| formula | symmetry | case | functional | remark | result | experiment |
|---|---|---|---|---|---|---|
| monoclinic BiGaAg2GeO6 | C2 | - | mBEEF | - | hole effective mass (harmonic mean over directions) 1.839 m0; 50th-percentile optical transition energy 6.435 eV | - |
| tetragonal ZrHfGe2O8 | P-42m | - | DFT-PBEsol | doubtful | hole effective mass (harmonic mean over directions) 1.547 m0 | - |
| tetragonal TiAl2BaO6 | P4/mmm | - | DFT-PBEsol | - | hole effective mass (harmonic mean over directions) 1.736 m0 | - |
| trigonal Zn3Hg2Cd3S8 | P3m1 | -1% uniaxial strain along [0001] | DFT-r2SCAN | - | hole effective mass (harmonic mean over directions) 0.384 m0; total energy per atom referenced to zero strain 0.704 meV per atom; stress along the uniaxial loading direction (positive for tension) -0.868 GPa | - |
| ZrS2 | P63mc | -0.5% biaxial strain in the (0001) plane | r²SCAN+D3(BJ) | - | hole effective mass (harmonic mean over directions) 0.816 m0; total energy per atom referenced to zero strain 0.651 meV per atom; mean biaxial stress (tension positive) -0.842 GPa | - |
| hexagonal RhBa3C3N3 | P6_3/m | - | DFT-PBEsol | - | hole effective mass (harmonic mean over directions) 1.286 m0 | - |
| LiCoSi2O6 | R3 | - | SOGGA | doubtful | hole effective mass (harmonic mean over directions) 4.677 m0 | - |
| monoclinic C10H8I2N2Pt | C2/c | at 2 GPa | TM | doubtful | hole effective mass (harmonic mean over directions) 2.289 m0 | - |
| monoclinic C8H12 | C2/c | at 6 GPa | r²SCAN+D3(BJ) | - | hole effective mass (harmonic mean over directions) 4.113 m0 | - |
| orthorhombic Cd2Li2KRbTe4 | C222 | - | DFT-PBEsol | - | hole effective mass (harmonic mean over directions) 0.367 m0; Voigt–Reuss–Hill shear modulus 9.59 GPa; polycrystalline Young's modulus (Hill) 24.94 GPa; Poisson's ratio (Hill) 0.300; polycrystalline longitudinal elastic wave velocity v_l 2.664 km s⁻¹ | - |
| 3R-molybdenum(IV) selenide | R3m | +2% uniaxial strain along [0001], other dimensions held | r²SCAN+D3(BJ) | - | hole effective mass (harmonic mean over directions) 0.960 m0; total energy per atom referenced to zero strain 0.858 meV per atom; stress along the uniaxial loading direction (positive for tension) 0.811 GPa | MoSe2 (phase not stated): hole mass = 0.67 m_e (monolayer, spin-resolved, lighter of two spin-split valence bands) |
| Cs2AlGaC4O12 | P-1 | - | DFT-HSE06 | doubtful | hole effective mass (harmonic mean over directions) 4.807 m0 | - |
| orthorhombic dicalcium germanate (Ca2GeO4) | Ama2 | on the lattice of Sr2GeO4 | DFT-r2SCAN | doubtful | hole effective mass (harmonic mean over directions) 1.228 m0 | - |
| C12H16CdN2O8 | C2/m | at 4.5 GPa | r²SCAN+D3(BJ) | - | hole effective mass (harmonic mean over directions) 2.534 m0 | - |
| La2YIn3S6 | C2/m | - | WC | - | hole effective mass (harmonic mean over directions) 0.348 m0 | - |
| rhombohedral In2BaO4 | R-3m | - | r²SCAN+D3(BJ) | doubtful | hole effective mass (harmonic mean over directions) 2.686 m0 | - |
| trigonal TiHfSi2C4 | P3m1 | - | r²SCAN-L | - | hole effective mass (harmonic mean over directions) 1.379 m0; 50th-percentile optical transition energy 3.846 eV | - |
| rhombohedral cadmium thioindate (CdIn2S4) | R-3m | on the lattice of CdBi2S4 | r²SCAN+D3(BJ) | doubtful | hole effective mass (harmonic mean over directions) 1.196 m0 | unstrained CdIn2S4 (Fd-3m): hole mass = 0.3 m_e |
| rhombohedral ordered GaSe0.5S0.5 | R3m | - | rev-vdW-DF2 | - | hole effective mass (harmonic mean over directions) 0.297 m0 | - |
| orthorhombic MgSiN2 | Pna21 | +1.6% uniaxial strain along [001] | DFT-r2SCAN | - | hole effective mass (harmonic mean over directions) 1.454 m0; total energy per atom referenced to zero strain 2.417 meV per atom; stress along the uniaxial loading direction (positive for tension) 4.862 GPa | - |
| Ba2LuBiO6 | C2/m | - | BEEF-vdW | doubtful | hole effective mass (harmonic mean over directions) 1.263 m0 | - |
| monoclinic Al8Ga2P4Sb5As | C2 | +1% biaxial strain in the (001) plane | DFT-r2SCAN | - | hole effective mass (harmonic mean over directions) 0.228 m0; total energy per atom referenced to zero strain 1.642 meV per atom; mean biaxial stress (tension positive) 1.056 GPa | - |
| monoclinic LiYBaSe3 | P2_1/m | - | DFT-r2SCAN | doubtful | hole effective mass (harmonic mean over directions) 0.867 m0 | - |
| Ga2B4N3As3 | Amm2 | - | r²SCAN+D3(BJ) | - | hole effective mass (harmonic mean over directions) 0.465 m0 | - |
| monoclinic butter of arsenic (AsCl3) | P2_1/c | at 8 GPa | rev-vdW-DF2 | doubtful | hole effective mass (harmonic mean over directions) 2.601 m0 | - |
| triclinic C12H10Cl2HgN2O4 | P-1 | at 0.5 GPa | r²SCAN+D3(BJ) | doubtful | hole effective mass (harmonic mean over directions) 1.898 m0 | - |
| Ne | Im-3m | - | TASK | doubtful | hole effective mass (harmonic mean over directions) 5.483 m0 | - |
| 1T-SnSe2 | P-3m1 | +1.5% biaxial strain in the (10-10) plane, other dimensions held | r²SCAN+rVV10 | - | hole effective mass (harmonic mean over directions) 1.127 m0; total energy per atom referenced to zero strain 2.655 meV per atom; mean biaxial stress (tension positive) 1.125 GPa | - |
| PbTi2SnO6 | Amm2 | -1.5% uniaxial strain along [100], other dimensions held | DFT-PBEsol | doubtful | hole effective mass (harmonic mean over directions) 0.496 m0 | - |
| C8H12O4 | P-1 | at 6 GPa | r²SCAN+D3(BJ) | - | hole effective mass (harmonic mean over directions) 1.958 m0 | - |
| trigonal PtHf3S8 | P-3m1 | - | vdW-DF2 | - | hole effective mass (harmonic mean over directions) 1.275 m0 | - |
| Zr3Si4C7 | R3m | - | SOGGA | - | hole effective mass (harmonic mean over directions) 1.652 m0 | - |